Task: estimate the B3LYP-D4/C-PCM result for the second transition state for Sn–O bond cleavage in Sn(OH)$_{3}$-OSn(OH)$_{3}$ (SnO$_{2}$ cluster model) by HF in aqueous solution (1 further explicit water, etchant at 1 mol/L, a path on which the metal first binds the new group; at this point: Sn-O breaks).
Answer: d(Sn–O) for the bond to the leaving group 3.298 Å and imaginary-mode frequency ν$_{i}$ (magnitude) 62 cm-1